r²SCAN+rVV10 run on a-Al2O3 (7.2 OH/nm²), reaction O-H* + GaMe3 → O-GaMe2* + CH4 (GaMe3 = trimethylgallium) at a full inhibitor layer of aniline (bound by aniline + OH* → C6H6N* + H2O; 4.5 per nm²), less one molecule per cell,, lateral cell area: 1.11 nm² (remark: one patch of a glass that a learned potential made; the slab has a lower form) finished: net Bader charge of the reacting O atom at the TS = -1.57 e, net Bader charge of the reacting H atom at the TS = 0.43 e, net Bader charge of the reacting Ga atom at the TS = 1.41 e, net Bader charge of the reacting C atom at the TS = -0.48 e
r²SCAN+rVV10 run on a-SiO2 (4.1 OH/nm²), reaction O-H* + SiH(NMe2)3 → O-SiH(NMe2)2* + HNMe2 (SiH(NMe2)3 = tris(dimethylamino)silane) at a full inhibitor layer of (dimethylamino)trimethylsilane (bound by SiMe3(NMe2) + H* → SiC3H9* + C2H7N; 2.8 per nm²), less one molecule per cell,, lateral cell area: 1.45 nm² (remark: an unconfirmed saddle; one patch of a glass that a learned potential made; the slab has a lower form) finished: net Bader charge of the reacting O atom at the TS = -1.59 e, net Bader charge of the reacting H atom at the TS = 0.53 e, net Bader charge of the reacting Si atom at the TS = 3.09 e, net Bader charge of the reacting N atom at the TS = -1.38 e